Calculated properties

The band of the Si-O stretch of O bonded to Hf and Si (one mode per cell) at the reacting site before the step O-Hf(C5H5)(NMe2)(OH)* + H2O → O-Hf(C5H5)(OH)2* + HNMe2 (earlier: HfCp(NMe2)3 binds at O-H and loses NMe2 as HNMe2, then H2O replaces the grafted group's NMe2 with OH, releasing HNMe2) on alpha-cristobalite SiO₂ (101) surface carrying 4.9 × 10¹⁴ single silanols/cm² (supercell cross-section 1.6 nm²) was studied in PBEsol (remark: not checked against measurements; rough, from few k-points), where its infrared band strength per cell, summed over the two in-plane axes equals 12 km/mol.